DFT results

We ran LDA (SIESTA, on a learned potential's structure, single-ζ) on a (31-40) grain boundary in Ru with its tight atom taken out and found that its specific resistance AR is 0.7274 fΩ m².
When the copper sigma-11 (113) grain boundary is calculated with LDA (CP2K, on a learned potential's structure), the specific resistance AR is 0.06237 fΩ m².
When a Σ13(134) Mo grain boundary with S at interstitial site 1 and S substituted at the tight site is calculated with LDA (SIESTA, on a learned potential's structure, single-ζ), the specific resistance AR is 1.280 fΩ m².
We ran LDA (CP2K, on a learned potential's structure) on a (11-23) grain boundary in Ru with S in hole 2 and found that its specific resistance AR is 0.7387 fΩ m².